DFT results

trigonal In4NAs2Sb (space group P3m1, no. 156); hybrid DFT (HSE06); density of states within about 0.2 eV of the Fermi level 0.091 states/eV per atom
tetragonal Y4Pt3Pd (space group P4/mmm, no. 123); r²SCAN+SOC; volume 21.1 Å³ per atom
YCuZn5 (space group P4/mmm); DFT (r2SCAN); density of states within about 0.2 eV of the Fermi level 0.465 states/eV per atom
RbLi2AsBr6 (space group R-3); r²SCAN+SOC; volume 32.6 Å³ per atom